DFT results

* HfZrIr4Zn2 (space group P4/mmm): r2SCAN meta-GGA absorption of a small sphere in water (400 to 700 nm) 13 μm²/μm³, absorption of a small sphere in water (700 to 1350 nm) 3.2 μm²/μm³
* Ba3U2P2O5 (space group I4/mmm, no. 139): r2SCAN meta-GGA electron mass (in the ab plane) 2.2 m_e, electron mass (along c) 9.7 m_e
* Na3Er(PO4)2 (space group C2/m, no. 12): r2SCAN meta-GGA formation energy -2.79 eV per atom
* Ca2CuNSe (space group P4/mmm, no. 123): r2SCAN meta-GGA nearest neighbours (Cu–N) 1.88 Å, nearest neighbours (Ca–N) 2.47 Å, nearest neighbours (Ca–Se) 3.10 Å